First-principles data

amorphous InGaZnO$_{4}$ network, reaction In-O + HBr → In-Br + H-O of one molecule with one In-O bond, at one 2.09 Å bond picked for a low transition state, with the attacked In bonded to 5 O, and the leaving O to 1 Zn and 2 In at angles of 93° and 132° to the bond; PBE0-D3(BJ) on r²SCAN+rVV10 geometries (remark: a learned potential made the glass); calculated band gap E$_{g}$ at Γ of the pristine host (no molecule present): 3.42 eV
amorphous In-Ga-Zn-O (In:Ga:Zn = 3:2:1), O atom (bonded to 2 In and 1 Ga; 3.98 Å from the defect) at interstitial H (charge +1; as a hydroxyl; nearest metals Zn at 2.4 Å, In at 2.5 Å, Zn at 2.5 Å, Ga at 2.6 Å and Zn at 2.7 Å); r2SCAN (remark: such values missed their lab check; a learned potential made the glass); ¹⁷O quadrupolar coupling constant C_Q: 5.66 MHz; η$_{Q}$: 0.06
β-Si$_{3}$N$_{4}$(0001) surface terminated with 6.0 NH$_{2}$ and 6.0 NH per nm², band of the N-H stretch of weakly hydrogen-bonded NH bonded to two Si (one mode per cell) at the reacting site after the step N-H* + Hf(OMe)4 → N-Hf(OMe)3* + MeOH, 1.5 nm² cell; PBEsol (remark: such values missed their lab check in r2SCAN+rVV10; the product may have lower forms); ν̃_harm: 3363 cm-1
hydroxylated α-Al$_{2}$O$_{3}$(0001) (15.3 bridging OH/nm²), surface Al atom (bonded to 5 O; 1.4 Å below the adsorbate-free surface's top heavy atom; one of 2 alike) beside reacted MoCl5 (turned into Cl5HMoO (with OH from the slab, with no bond to the surface)), coverage 0.73 per nm²; PBEsol ΔSCF on r²SCAN+rVV10 geometries (remark: its lab check passed, but had no case like this; other products may be lower); aluminum 2p3/2 core-electron binding energy shift (ΔCEBE) from the same level in the substrate: 0.42 eV
ferroelectric LiTaO3 [R3c], Ag on Li's site, with the pure elements as reservoirs; r²SCAN with HSE06 band edges (remark: not checked against measurements); defect formation energy at mid-gap: 4.27 eV; lowest-formation-energy charge state at midgap: 0.00 e
near-interface Si_C centre for SiO$_{2}$ on the polar faces of 4H-SiC, interface model 3, 3.8 Å into the 4H-SiC from interface 1, the Si face, (0001), of 4H-SiC against SiO2, at a site bonded to 4 Si; HISS (remark: one site in one model; the same calculation in HSE06 missed its lab check); defect effective U parameter centered on charge state +1: 0.66 eV
reaction NiCp2* → Ni(Cp)* + (Cp)* on Ni/Si-terminated NiSi(111) precovered with 2.6 N(CH3)2 per nm², 1.54 nm² cell; harmonic transition-state theory on rev-vdW-DF2 (remark: this method missed its lab check on clean surfaces' barriers; only an estimate, as no saddle converged; may be too fast, as any rise to the separated fragments isn't counted); log10(k$_{f}$/s⁻¹) at 200 °C: -1.0; log10(k$_{f}$/s⁻¹) at 300 °C: 1.4; log10(k$_{f}$/s⁻¹) at 400 °C: 3.1
amorphous In-Zn-O with In:Zn = 1:5, In atom (bonded to 5 O; 3.04 Å from the defect) at interstitial H (charge -1; as a hydroxyl; nearest metals Zn at 2.4 Å, Zn at 2.4 Å, Zn at 2.7 Å, Zn at 2.7 Å and Zn at 3.0 Å); HSE06 on r²SCAN geometries (remark: such values missed their lab check, which had only other elements; a learned potential made the glass; it may ionize in a larger cell; metals trap two of the electrons, and in HSE06 such forms are almost never as stable as charge +1; includes a lasting rearrangement of the glass); C_Q(¹¹⁵In): -183 MHz
reaction Ni(iPr-dad)2* → Ni(CH3CH(CH3)NCHCHNC(CH3)CH3)(iPr-dad)* + H* on Ni(111), iPr-dad: 1,4-diisopropyl-1,4-diazabutadiene; optB88-vdW//rev-vdW-DF2 (remark: this method puts whole depositions too far uphill; close to its periodic image, so may depend on the cell's size); reaction energy at infinite separation of the adsorbed species: -0.72 eV
dissociative attachment process e + HfCl$_{3}$(NSi$_{2}$H$_{6}$) → Cl⁻ + HfCl$_{2}$(NSi$_{2}$H$_{6}$) in the gas phase; CCSD(T)//ωB97X-D3(BJ) (remark: not checked against measurements); reaction threshold energy from thermochemistry at 0 K: 1.74 eV
GaAl$_{3}$P$_{4}$ [P$\bar{4}$3m], point defect Pt$_{Ga}$, an ordered alloy; DD-RSH-CAM; ZPL energy for hole capture by the -1 charge state: 1.38 eV; structural relaxation energy after a defect of charge -1 captures a hole: 0.28 eV; average vibrational quantum for hole capture by a center of charge -1: 35 meV; Huang–Rhys factor S (lower bound, hole capture, q = -1): 7.9; ΔE$_{b}$ (classical, nonradiative hole capture, q = -1): 1.11 eV; PL peak position for radiative hole capture by the -1 charge state: 1.11 eV
amorphous Ga-Zn-O with Ga:Zn = 2:1, Zn atom (neighbours O at 1.95, 1.99, 2.01 and 2.02 Å; nearest metal Zn at 2.94 Å; 2.43 Å from the defect) at interstitial H (charge +1; as a hydroxyl; nearest metals Ga at 2.4 Å, Zn at 2.4 Å, Ga at 2.6 Å, Ga at 3.1 Å and Ga at 3.3 Å); HSE06 ΔSCF on r²SCAN geometries (remark: not checked against measurements; a learned potential made the glass; without the cell's charged background, about 0.2 eV higher per unit of positive charge); E$_{B}$(Zn 2p) − ⟨E$_{B}$(Zn 2p, defect-free film)⟩: 0.83 eV